According to r²SCAN+rVV10, Ru2Y2I [P6_3/mmc] has a max. eigenvalue of the ω_p tensor of 3.23 eV and a range of the plasma energy ħω_p over all directions (highest minus lowest) of 2.21 eV.
According to r²SCAN+rVV10, K4SbTe7 [P-4m2] has a max. eigenvalue of the ω_p tensor of 8.11 eV, a root mean square Fermi velocity of 13.48 10⁵ m/s, a ρλ product of 16.4 10⁻¹⁶ Ω m², a resistivity × electron MFP, best axis of 11.0 10⁻¹⁶ Ω m² and a net transport spin polarization along the majority-spin direction of 2 %.
At the r²SCAN+rVV10 level, CdI2-type NiTe2 shows a max. eigenvalue of the ω_p tensor of 4.99 eV and an average in-plane plasma frequency of 4.99 eV.
At the r²SCAN+rVV10 level, LaLiI2 [R-3m] shows a max. eigenvalue of the ω_p tensor of 2.93 eV and a middle plasma frequency divided by the lowest of 4.3.
At the r²SCAN+rVV10 level, Nb6BaS8 [P-3] shows a max. eigenvalue of the ω_p tensor of 4.44 eV and a range of the plasma energy ħω_p over all directions (highest minus lowest) of 3.86 eV.
At the r²SCAN+rVV10 level, Mo6AgS8 Chevrel phase shows a max. eigenvalue of the ω_p tensor of 1.96 eV and a range of the plasma energy ħω_p over all directions (highest minus lowest) of 0.35 eV.
At the r²SCAN+rVV10 level, ReHfSi [P-62m] shows a max. eigenvalue of the ω_p tensor of 3.22 eV and a range of the plasma energy ħω_p over all directions (highest minus lowest) of 1.41 eV.
According to r²SCAN+rVV10, Y2HgZn3 [P6/mmm] has a max. eigenvalue of the ω_p tensor of 6.12 eV and a range of the plasma energy ħω_p over all directions (highest minus lowest) of 2.32 eV.
At the r²SCAN+rVV10 level, Al2GaAg2 [I4/mmm] shows a max. eigenvalue of the ω_p tensor of 9.64 eV and a range of the plasma energy ħω_p over all directions (highest minus lowest) of 2.23 eV.
At the r²SCAN+rVV10 level, Lu4PbC2Sb [Pmma] shows a max. eigenvalue of the ω_p tensor of 5.31 eV and a range of the plasma energy ħω_p over all directions (highest minus lowest) of 3.94 eV.
According to r²SCAN+rVV10, Ti2CSb2 [P-3m1] has a max. eigenvalue of the ω_p tensor of 5.96 eV and an average in-plane plasma frequency of 5.96 eV.
At the r²SCAN+rVV10 level, Sn3Sr2Na [Cmcm] shows a max. eigenvalue of the ω_p tensor of 3.58 eV and a range of the plasma energy ħω_p over all directions (highest minus lowest) of 2.81 eV.
At the r²SCAN+rVV10 level, anti-ReO3-type Na3N shows a max. eigenvalue of the ω_p tensor of 0.56 eV and a middle plasma frequency divided by the lowest of 1.0.
According to r²SCAN+rVV10, RhBaH2 [Cmcm] has a max. eigenvalue of the ω_p tensor of 4.81 eV and a range of the plasma energy ħω_p over all directions (highest minus lowest) of 4.04 eV.
According to r²SCAN+rVV10, Zn11Y3 [Immm] has a max. eigenvalue of the ω_p tensor of 5.14 eV and a range of the plasma energy ħω_p over all directions (highest minus lowest) of 1.65 eV.
At the r²SCAN+rVV10 level, HfTaTe [P4/nmm] shows a max. eigenvalue of the ω_p tensor of 3.64 eV and a range of the plasma energy ħω_p over all directions (highest minus lowest) of 2.13 eV.
At the r²SCAN+rVV10 level, Ca2Si2I [P6_3/mmc] shows a max. eigenvalue of the ω_p tensor of 4.97 eV and a range of the plasma energy ħω_p over all directions (highest minus lowest) of 4.00 eV.
At the r²SCAN+rVV10 level, Ta2BS2 [R-3m] shows a max. eigenvalue of the ω_p tensor of 5.19 eV and an average in-plane plasma frequency of 5.19 eV.
At the r²SCAN+rVV10 level, Pt4NdB [P6/mmm] shows a max. eigenvalue of the ω_p tensor of 5.66 eV and a range of the plasma energy ħω_p over all directions (highest minus lowest) of 2.92 eV.
At the r²SCAN+rVV10 level, Tl5Te3 [I4/mcm] shows a max. eigenvalue of the ω_p tensor of 3.05 eV and a range of the plasma energy ħω_p over all directions (highest minus lowest) of 1.16 eV.
According to r²SCAN+rVV10, Sr3Pt2Bi2I [P63/mmc] has a max. eigenvalue of the ω_p tensor of 3.33 eV and a middle plasma frequency divided by the lowest of 8.0.
At the r²SCAN+rVV10 level, Zr3Te2 [I4/mmm] shows a max. eigenvalue of the ω_p tensor of 3.55 eV and a range of the plasma energy ħω_p over all directions (highest minus lowest) of 2.39 eV.
At the r²SCAN+rVV10 level, Ga2Ba2I [P6_3/mmc] shows a max. eigenvalue of the ω_p tensor of 2.35 eV and a middle plasma frequency divided by the lowest of 2.1.
According to r²SCAN+rVV10, Ba2Hg [I4/mmm] has a max. eigenvalue of the ω_p tensor of 3.78 eV and a range of the plasma energy ħω_p over all directions (highest minus lowest) of 0.49 eV.
According to r²SCAN+rVV10, ThC2 [P3_121] has a max. eigenvalue of the ω_p tensor of 5.97 eV and a range of the plasma energy ħω_p over all directions (highest minus lowest) of 3.62 eV.
According to r²SCAN+rVV10, SbTe2 [P-3m1] has a max. eigenvalue of the ω_p tensor of 5.11 eV and an average in-plane plasma frequency of 4.98 eV.
At the r²SCAN+rVV10 level, Ni2Lu2I [P6_3/mmc] shows a max. eigenvalue of the ω_p tensor of 2.68 eV and a range of the plasma energy ħω_p over all directions (highest minus lowest) of 1.66 eV.
According to r²SCAN+rVV10, In9Mo2S4 [P-3m1] has a max. eigenvalue of the ω_p tensor of 7.53 eV and a range of the plasma energy ħω_p over all directions (highest minus lowest) of 6.53 eV.
According to r²SCAN+rVV10, bismutohauchecornite (Ni9Bi2S8) has a max. eigenvalue of the ω_p tensor of 2.34 eV and a range of the plasma energy ħω_p over all directions (highest minus lowest) of 0.31 eV.
According to r²SCAN+rVV10, PbNi2Lu2 [I4_1/amd] has a max. eigenvalue of the ω_p tensor of 5.48 eV and a range of the plasma energy ħω_p over all directions (highest minus lowest) of 3.39 eV.
At the r²SCAN+rVV10 level, Ag5KSe [P-3] shows a max. eigenvalue of the ω_p tensor of 4.72 eV and a range of the plasma energy ħω_p over all directions (highest minus lowest) of 1.58 eV.
According to r²SCAN+rVV10, Ca3In4N2 [I4/mmm] has a max. eigenvalue of the ω_p tensor of 6.09 eV and a range of the plasma energy ħω_p over all directions (highest minus lowest) of 5.34 eV.